First-principles data

r2SCAN+rVV10 shifted to the HSE06 gap predicts that RhSBr [C2/m] has a refractive index n (λ → ∞) of 2.97, an electronic part of the relative permittivity (ε_el) of 8.85, a 589 nm refractive index of 3.55, a long-wavelength birefringence of 0.550, a birefringence value (Δn) at λ = 589 nm of 0.664 and a direct absorption onset at α = 1 μm⁻¹ of 2.09 eV.